DFT results

Li2FeO3 in P2_1/c, ion: Li, by: vacancy, directions: 1 / r²SCAN+U (on a learned potential's structures, which DFT didn't relax again where its forces were small, with any size correction from that potential's own relaxations) / migration energy for vacancy-mediated Li diffusion along the most favorable pathway 0.73 eV